With r²SCAN, we obtain for a (010) slab of Ba8In8O19 (space group #8) an E_surf of 0.93 J/m^2.

With r²SCAN, we obtain for a (120) slab of CuGaS2 (copper gallium sulfide) (space group #33) an E_surf of 0.55 J/m^2.

Calculations on a (10-1) slab of Y2Sc4SiS5 (space group #12) with GGA-PBEsol yield an E_surf of 0.69 J/m^2.

With r²SCAN, we obtain for a (321) slab of K2Sn2Se3 (space group #199) (remark: may be polar) an E_surf of 0.27 J/m^2.

Calculations on a (210) slab of Mg2Ga (space group #62) with r²SCAN yield an E_surf of 0.68 J/m^2.

Calculations on a (100) slab of tetragonal germanium phosphide with r²SCAN yield an E_surf of 0.37 J/m^2.

Calculations on the (10-10) surface of NiAs-type VTe (space group P63/mmc) with r²SCAN yield an E_surf of 0.83 J/m^2.

With r²SCAN, we obtain for the (001) surface of AcHO (space group Pnma) an E_surf of 0.86 J/m^2.

With GGA-PBEsol, we obtain for the (111) surface of Co2P (space group Fm-3m) (no spin) an E_surf of 2.24 J/m^2.

With r²SCAN+rVV10, we obtain for a (001) slab of Nb4Pb3Te (space group #129) an E_surf of 0.30 J/m^2.

With r²SCAN, we obtain for the (110) surface of InN (space group Pbam) an E_surf of 1.47 J/m^2.

Calculations on a (331) slab of Bi4Pt4O13 (space group #216) with r²SCAN yield an E_surf of 0.96 J/m^2.

With r²SCAN, we obtain for a (010) slab of Ba3CaMg5Bi6 (space group #8) an E_surf of 0.53 J/m^2.

With r²SCAN+rVV10, we obtain for the (100) surface of RbVCl6 (space group C2/c) an E_surf of 0.24 J/m^2.

With r²SCAN, we obtain for a (110) slab of ZrRuTe (space group #216) an E_surf of 1.40 J/m^2.

With r²SCAN+rVV10, we obtain for a (21-30) slab of cadmoselite (cadmium selenide) an E_surf of 0.44 J/m^2.

With r²SCAN, we obtain for a (110) slab of sodalite-type Mg4P6N12S an E_surf of 2.12 J/m^2.

Calculations on a (100) slab of Pd6TeS8 (space group #225) with r²SCAN+rVV10 yield an E_surf of 0.71 J/m^2.

Calculations on a (001) slab of Hf3Ge (space group #86) with r²SCAN yield an E_surf of 1.97 J/m^2.

Calculations on a (001) slab of TaNbGeSi3 (space group #99) with r²SCAN yield an E_surf of 1.44 J/m^2.

With r²SCAN+rVV10, we obtain for the (110) surface of CsPrCoS3 (space group Cmcm) an E_surf of 0.60 J/m^2.

Calculations on a (311) slab of SbSe2 (space group #12) with r²SCAN+rVV10 yield an E_surf of 0.35 J/m^2.

With r²SCAN, we obtain for a (105) slab of Ag2ZnSiTe4 (space group #121) (remark: perhaps lowered by a distortion) an E_surf of 0.35 J/m^2.

With r²SCAN, we obtain for a (0001) slab of GdTa3O6 (space group #182) an E_surf of 1.56 J/m^2.